Calculated properties

| Crystal | Space group | System | Functional | Remark | Result |
|---|---|---|---|---|---|
| amorphous In-Ga oxide (In:Ga = 3:1) | - | In atom (bonded to 5 O; to 6 O without the defect; 3.58 Å from the defect) at an O vacancy (charge +2; the missing O was bonded to 2 In and 1 Ga; nearest metals In at 2.4 Å, In at 2.5 Å, Ga at 3.0 Å, In at 3.2 Å and Ga at 3.4 Å) | DFT-r2SCAN | not checked against measurements; a learned potential made the glass; without the cell's charged background, about 0.2 eV higher per unit of positive charge; with the core hole its sign may differ | initial-state In 1s core-level binding energy shift relative to the In average in the defect-free film 0.23 eV; change in the atom's initial-state In 1s binding energy on introducing the defect 0.03 eV |
| LaF₃(0001) surface | - | reaction La* + 3 F* + 3 CH3OH(g) → La vacancy + La(OCH3)3(g) + 3 HF(g) at a top La atom (originally bonded to 9 F), surface area of 1.33 nm² per cell | rev-vdW-DF2//r2SCAN+rVV10 | r2SCAN+rVV10 missed its lab check on which materials etch | overall reaction energy per removed atom 7.20 eV |
| Langmuir–Hinshelwood step MoO₂Cl₂* + H* → MoO₂Cl* + HCl* on the (110) surface of Mo precovered with 5.3 H per nm² | - | in-plane cell area 1.12 nm² | r2SCAN+rVV10//rev-vdW-DF2 | the same calculation in rev-vdW-DF2 missed its lab check on clean surfaces' barriers; only an estimate, as no saddle converged; the clean surface's value is doubtful | ΔE_TS relative to the clean surface (gas-phase reference for both) 0.40 eV |
| Nb | #229 | under (110)[1-11] shear, all other stress components relaxed | DFT-r2SCAN | the structure may change to another form before the highest stress | E_strain at shear strain γ = 2.4% 0.6 meV per atom; E_strain at shear strain γ = 3.5% 0.9 meV per atom; E_strain at shear strain γ = 5.2% 2.5 meV per atom; E_strain at shear strain γ = 7% 5.4 meV per atom; E_strain at shear strain γ = 10.5% 15.8 meV per atom; E_strain at shear strain γ = 14% 32.4 meV per atom |
| an isolated pair of neutral In and Tl atoms | - | lowest electronic state found, head-on collision, by centre-of-mass energy | scalar-relativistic PBE0 | not checked against measurements | classical turning point at 300 eV 1.027 angstrom; classical turning point at 1000 eV 0.768 angstrom; classical turning point at 3000 eV 0.565 angstrom |
| interstitial Mo in OH-containing a-SiO₂ at one OH group per six Si | - | midgap Fermi level | DD-PBE0 on r2SCAN geometries | not checked against measurements; the glass is a bond-switching model; no lower charge was tried | energetically favoured charge state 1 e |
| bare alpha-Al₂O₃ (0001) | - | O atom (bonded to C, and to Al of the surface) of intact adsorbed HCOOH, adsorbed at an areal density of 0.73/nm² | r2SCAN ΔSCF on r2SCAN+rVV10 geometries | at best metastable, as a reacted form is lower | initial-state contribution to the substrate-referenced oxygen 1s binding-energy shift 3.48 eV |
| wurtzite Al₀.₆₇Sc₀.₃₃N with 8.33% La on the cation sublattice | - | (0001)-oriented film at +3% biaxial strain, single Al₂₈Sc₁₆La₄N₄₈ special quasirandom structure | DFT-PBEsol | not checked against measurements | a-axis lattice constant 3.433 angstrom; unit-cell edge c 4.862 angstrom |
| CHNH₂* → CHNH* + H* on Cu(111) | - | - | harmonic transition-state theory on rev-vdW-DF2 | this method missed its lab check on barriers | log10 k_fwd (s⁻¹) at 200 °C 3.3; log10 k_fwd (s⁻¹) at 300 °C 5.0; log10 k_fwd (s⁻¹) at 400 °C 6.2; log10 of the reverse rate coefficient in s⁻¹ per surface site at 300 °C, for unit coverages of the reacting species 5.3 |
| hydroxylated α-cristobalite SiO₂(101) (single silanols, 4.9 OH/nm²) | - | C atom (in C4H10AlO; bonded to 3 H and C; one of 2 alike) of the adsorbed product of the step O-H* + AlMe2(OiPr) → O-AlMe(OiPr)* + CH4, adsorbed at an areal density of 0.61/nm² | PBEsol ΔSCF on r2SCAN+rVV10 geometries | its lab check passed, but had no case like this; the product may have lower forms | C 1s BE (vs. E_vac of the adsorbate-free surface, one-point calibration to experiment) 289.86 eV |
| Si | - | H–Zn complex (Hᵢ–Zn_Si), charge 0, spin 1/2, about C1 symmetry, nucleus: Zn with 1 H at 1.75 Å and 3 Si at 2.33 to 2.39 Å, part of the defect, 2.39 Å from the atom with the most spin | DFT-HSE06 | probably depends on the cell's size; the sign means little, as η is near 1 | ⁶⁷Zn electric quadrupole coupling e²qQ/h -39.7 MHz; EFG asymmetry parameter η 0.96 |
| zinc-blende GeSi | - | Zr-on-Si substitution, ordered cell, q = 0, Zr relaxed off-site, n_def = 1e20 cm⁻³ | HSE06 (partly with r2SCAN force constants) + T-matrix and Boltzmann transport | the same calculation in r2SCAN missed its lab check; from a small supercell, whose images affect the defect strongly; the real, disordered material conducts heat much less well | mean rate of pure mass-difference scattering of phonons by defects at 0.5 THz 0.0073 ns⁻¹; mean rate of pure mass-difference scattering of phonons by defects at 1 THz 0.14 ns⁻¹; mean rate of pure mass-difference scattering of phonons by defects at 1.5 THz 0.94 ns⁻¹; mean rate of pure mass-difference scattering of phonons by defects at 2 THz 5.7 ns⁻¹; mean rate of pure mass-difference scattering of phonons by defects at 3 THz 38 ns⁻¹; mean rate of pure mass-difference scattering of phonons by defects at 4 THz 17 ns⁻¹ |
| amorphous WO3 with 4.1 OH per nm² (a model of tungsten's native oxide) | - | reaction O-H* + MoO2(acac)2 → O-MoO(OH)(acac)2* (MoO2(acac)2 = bis(acetylacetonato)dioxomolybdenum), 1.46 nm² cell, gas at 10 Pa | transition-state theory on r2SCAN+rVV10 | this method missed its lab check on sticking probabilities; a lower path may exist; one patch of a glass that a learned potential made; the product can fall back, so it assumes a further step that takes 1 s; with estimated vibrations | log10 of the net rate per site in s⁻¹ at 150 °C, ignoring competing reactions -9.9; log10 of the net rate per site in s⁻¹ at 250 °C, ignoring competing reactions -10.3; log10 of the net rate per site in s⁻¹ at 350 °C, ignoring competing reactions -11.5; log10 of the net rate per site in s⁻¹ at 450 °C, ignoring competing reactions -12.3 |
| gaseous TiI | - | name: titanium monoiodide | ωB97M-V//ωB97X-D3(BJ) | not checked against measurements | adiabatic ionisation energy 6.82 eV; electron affinity (adiabatic) 1.31 eV |
| a single Mo adatom on Al(100) | - | - | transition-state theory on RPBE | the same calculation in r2SCAN+rVV10 missed its lab check on barriers; the adatom is metastable, as it's lower once it enters or rearranges the surface; functionals disagree on its spin; the prefactor is assumed, and may be tenfold off | k_ex per path, adatom ↔ surface atom (T = 25 °C) 8.6e+10 s⁻¹; k_ex per path, adatom ↔ surface atom (T = 100 °C) 2.5e+11 s⁻¹ |
| second transition state of Ga-O bond breaking during aqueous etching of Ga₂O₃ with NH₃ (modeled by the Ga(OH)₂(H₂O)-OGa(OH)₂(H₂O) cluster) | - | 3 further explicit waters, etchant at 1 mol/L, a path on which the metal first binds the new group; at this point: Ga-O breaks | ωB97M-V/SMD//B3LYP-D4 | - | Wiberg bond index (WBI) for the Ga-O bond to the departing group 0.10; intrinsic atomic orbital (IAO) charge on the Ga center 1.35 e; q_IAO(leaving O) -0.89 e |
| the aqueous cleavage of the Ge-H bond of Ge(SiH3)(OH)2-H (a cluster model of SiGe) by F⁻ | - | 3 further explicit waters, etchant at 1 mol/L, associative path | DLPNO-CCSD(T)/CBS//B3LYP-D4 plus ωB97M-V/SMD solvation | this method missed its lab check; the change with temperature is unreliable; ωB97M-V's barriers for Ge and SiGe are far above those from measured etch rates | log10 of the Eyring rate constant per bond (s⁻¹) at 80 °C and 1 M etchant -10.2 |
| HI adsorbed on Ru(0001) precovered with 11.8 O per nm² | - | 1.02 nm² cell | rev-vdW-DF2 | this method missed its lab check on clean surfaces; an adsorbed state may be short-lived | adsorption energy relative to that on the clean surface (positive = destabilized) 0.22 eV |
| S substituting for one Ti atom at a depth of 4.2 Å in Al-terminated γ-TiAl(110) | - | indices in the basis of the four-atom cell's lattice vectors | r2SCAN+rVV10 on rescaled rev-vdW-DF2 geometries | the same calculation in rev-vdW-DF2 missed its lab check on pure metals; the slab may have a lower magnetic state | substitution energy ΔE_sub (S reservoir: H₂S gas minus H₂, Ti reservoir: solid Ti) 0.35 eV |
| low-density amorphous structure of InGaZnO₄ at 4.75 grams per cubic centimetre | - | Ga atom (bonded to 4 O at 1.83 to 1.93 Å), quenched, defect-free, sample ID 6 | r2SCAN with semicore states | such values missed their lab check; a learned potential made the glass | C_Q(⁷¹Ga) 24.9 MHz |
| Rh substituting for Ni in amorphous Ni₅₅W₄₅ | - | mean value over the sites sampled | RPBE on r2SCAN geometries | the same calculation in r2SCAN missed its lab check; a learned potential made the glass; some hops end in hardly any well; sites were chosen for an easy hop of the host's atom | vacancy-hop activation energy relative to Ni self-diffusion (migration barrier difference minus binding energy) -0.09 eV |
| perovskite modification of AgNbO₃ | - | SG P21/c, relaxed to stress = 0, a_pc ≤ b_pc ≤ c_pc, 1 domain, 0 K, const. strain | DFT (LDA) | the same calculation in r2SCAN+rVV10 missed its lab check | static dielectric constant along a 81.1; ε_b(0) 81.1; static dielectric constant along c 41.9 |
| a-HfO₂/a-SiO₂ stack | - | O vacancy (charge -2; 3.1 Å into the amorphous SiO2 from the interface; nearest its centre are Si at 1.6 Å, Si at 1.8 Å and O at 2.2 Å) in a stack | PBEsol on HSE06 geometries | atoms' shifts narrowly missed their lab check; one small model of the interface | defect-induced initial-state Si 2p core-level shift for one atom 1.6 Å from the defect center -2.47 eV; defect-induced initial-state Si 2p core-level shift for one atom 1.8 Å from the defect center -3.10 eV; defect-induced initial-state O 1s core-level shift for one atom 2.2 Å from the defect center -1.82 eV; defect-induced initial-state O 1s core-level shift for one atom 2.6 Å from the defect center -1.24 eV; initial-state contribution to the defect-induced O 1s binding-energy shift ΔE_B of an individual atom 2.7 Å from the defect center (algebraically lower of 2 distinct shifts at that distance) -1.75 eV; defect-induced O 1s BE shift without final-state effects (one atom 2.7 Å from the defect center, higher signed value of the 2 site types there) -0.86 eV |
| amorphous Si3N4 with 4.3 NH2 and 4.3 NH per nm² | - | (1-ethyl-1,4-cyclohexadiene)(ethylbenzene)ruthenium adsorbed, 1.16 nm² cell, gas at 10 Pa | transition-state theory on ωB97M-V//r2SCAN+rVV10 | not checked against measurements; crowded by its periodic images; one patch of a glass that a learned potential made; the slab has a lower form | common logarithm of the fraction of sites occupied by the intact molecule at equilibrium at 250 °C, disregarding reactions -4.2 |
| electron-impact dissociative attachment of SbOCl₃ gas forming SbCl₃ and O⁻ | - | - | r2SCAN-D4//ωB97X-D3(BJ) | not checked against measurements | thermodynamic threshold (T = 0 K) 0.90 eV |
| aqueous SiF₃-CH₂SiH₃ + OH⁻ reaction (Si-C bond broken, SiC or SiCO cluster model) | - | associative pathway, 3 additional explicit waters, etchant concentration 1 mol/L | ωB97M-V/SMD//B3LYP-D4 | this method missed its lab check; the change with temperature is unreliable | effective activation Gibbs energy at 80 °C (maximum rise above the lowest preceding minimum, reactants included) 138.9 kJ/mol; log10 of the Eyring rate constant per bond (s⁻¹) at 80 °C and 1 M etchant -7.7 |
| Ta2Se8I | I422 | r2SCAN structure | DFT-r2SCAN | without dispersion, so weakly bound layers or chains may lie too far apart | product of bulk resistivity and electron mean free path for current along a, with constant mean free path 3180 ×10⁻¹⁶ Ω m²; ρλ along the c axis at constant λ 41.0 ×10⁻¹⁶ Ω m²; constant-mean-free-path ρλ (harmonic mean over the three principal axes) 120 ×10⁻¹⁶ Ω m² |
| gas-phase H₂O⁺ formation via e⁻ + InH₃(OH₂) → InH₃ + H₂O⁺ + 2e⁻ | - | - | B2GP-PLYP-D3(BJ)//ωB97X-D3(BJ) | not checked against measurements | thermodynamic threshold (T = 0 K) 12.90 eV |
| zircon-type O₄SiZr | - | Si-site vacancy, charge -1, spin 1/2, about C1 symmetry, nucleus: O with 1 O at 1.31 Å, part of the defect and with the most spin | r2SCAN on HSE06 geometries | the state is in doubt; in a test radical the isotropic part was over 25% off the all-electron value | ¹⁷O hyperfine coupling (A_xx + A_yy + A_zz)/3 -95.4 MHz; b(¹⁷O) in A∥ = a + 2b -113 MHz |
| interstitial O in amorphous In-Ga-Zn oxide (In:Ga:Zn = 1:3:6) | - | at a site where it rests at charge 0 as a peroxide ion, with O bonded to Zn at 1.96 Å, Zn at 1.98 Å, and O bonded to Zn at 2.01 Å, Zn at 2.07 Å, Fermi level at the conduction band minimum, against ½O2 | DFT-r2SCAN | a learned potential made the glass; not checked against measurements, and a related check on crystals missed; one site in one model; includes a lasting rearrangement of the glass | energy of formation for charge state 0 0.67 eV |
| beta-Ga2O3 | C2/m | Al on Ga's site next to F on O's site, charge +1, on the Ga site with 6 O at 1.94 to 2.07 Å and the O site with 3 Ga at 1.84 to 1.94 Å, atom: F with 2 Ga at 1.95 to 2.25 Å and 1 Al at 2.02 Å, part of the defect | HSE06 ΔSCF on r2SCAN geometries | such values missed their lab check, which had only other elements | F 1s core-level binding energy shift relative to substitutional F on the O site in charge state +1 0.22 eV |
| HfO₂/SiO₂/Si(001) | - | Si atom (bonded to 1 O at 1.64 Å and 3 Si at 2.38 to 2.47 Å; 1.3 Å from the defect's centre; 0.2 Å into the Si from the Si/SiO2 interface at the channel's lower face) at an O vacancy (charge 0; 0.9 Å into the amorphous SiO2 from the Si/SiO2 interface at the channel's lower face) in a stack | HSE06 ΔSCF | atoms' shifts narrowly missed their lab check; one small model of the interface; the frozen core made Si's shifts 12% too large in test molecules | Si 2p binding energy shift with respect to the average in the interior of defect-free silicon 1.15 eV |